Calculated properties

adsorbed S atom on the bare (111) surface of rhodium, θ = 1.01 nm⁻²
functional: r2SCAN+rVV10
remark: this method missed its lab check
adsorption energy, negative when adsorption is favourable: -5.74 eV

Pt(MeCp)Me3 adsorbed on fluorinated monoclinic HfO2(-111), with 18.3 F per nm², molecular adsorption, coverage 0.76 nm⁻²
functional: rev-vdW-DF2//r2SCAN+rVV10
remark: not checked against measurements; the surface is metastable, as it has a lower form; a bond of the surface opens
adsorption energy, negative when adsorption is favourable: -0.56 eV

adsorbed H$_2$ on Al$_3$Sc(111) (mixed Al/Sc termination, H precoverage 10.3 nm⁻²), lateral cell area: 1.16 nm²
functional: rev-vdW-DF2
remark: this method missed its lab check on clean surfaces
surface binding energy of the adsorbate, E$_b$ (negative if bound): -0.13 eV
coverage-induced change in adsorption energy from the clean surface (positive if weaker): 0.15 eV

TiCl$_4$ adsorbed on fluorinated β-Ga$_2$O$_3$(010) with 2.9 terminal and 8.7 bridging F per nm², molecular adsorption, coverage 0.73 nm⁻²
functional: r2SCAN+rVV10
remark: not checked against measurements; the surface is metastable, as it has a lower form
adsorption energy, negative when adsorption is favourable: -1.50 eV

CH3F adsorbed on Si-terminated TaSi2(10-12)
functional: optB88-vdW//rev-vdW-DF2
remark: the same calculation in rev-vdW-DF2 missed its lab check
surface binding energy of the adsorbate, E$_b$ (negative if bound): -0.26 eV
E$_{form}$ (ref. CH$_4$(g), HF(g), H$_2$(g)): 0.81 eV

AlCl3 adsorbed on amorphous Si3N4 with 4.3 F and 4.3 NH per nm², coverage 0.86 per nm², intact
functional: ωB97M-V//r2SCAN+rVV10
remark: not checked against measurements; one small patch, and a learned potential made the glass; counts from the monomer, though the vapour can be largely dimers; the surface is metastable, as it has a lower form
adsorption energy, negative when adsorption is favourable: -1.77 eV

SiCl$_4$ adsorption on the pristine 2×1 diamond(100) surface with symmetric dimers, molecular adsorption, coverage 0.99 nm⁻²
functional: r2SCAN+rVV10
remark: this method missed its lab check; a lower magnetic state wasn't used; at best metastable, as a reacted form is lower in r2SCAN+rVV10
adsorption energy, negative when adsorption is favourable: -0.44 eV

SiH$_4$ adsorbate on a clean IrO$_2$(110) substrate, molecular adsorption, coverage 0.83 nm⁻²
functional: r2SCAN+rVV10 in VASP
remark: this method missed its lab check; the thin slab distorts; at best metastable, as a reacted form is lower in r2SCAN+rVV10
adsorption energy, negative when adsorption is favourable: -1.63 eV

NMe3 adsorbed on bare CoSi2(111), ending in a Si-Co-Si trilayer, molecular adsorption, coverage 0.91 nm⁻²
functional: rev-vdW-DF2
remark: not checked against measurements
adsorption energy, negative when adsorption is favourable: -1.25 eV

Mo(C6H6)2 adsorbed on W(110), with half a layer of O in threefold hollows (2×1), coverage 0.88 per nm², intact
functional: rev-vdW-DF2
remark: not checked against measurements
adsorption energy, negative when adsorption is favourable: -1.13 eV

adsorbed O atom on the bare (111) surface of palladium, θ = 0.95 nm⁻²
functional: RPBE
remark: the same calculation in r2SCAN+rVV10 missed its lab check
adsorption energy, negative when adsorption is favourable: -3.95 eV
energy of adsorption from half an isolated O$_2$ molecule: -1.05 eV

MoO$_2$Br$_2$ on H-precovered Mo(321) (10.8 H/nm²), lateral cell area: 1.11 nm²
functional: r2SCAN+rVV10//rev-vdW-DF2
remark: the same calculation in rev-vdW-DF2 missed its lab check on clean surfaces; it may split as it lands; a ligand has nearly left the adsorbed molecule
surface binding energy of the adsorbate, E$_b$ (negative if bound): -5.62 eV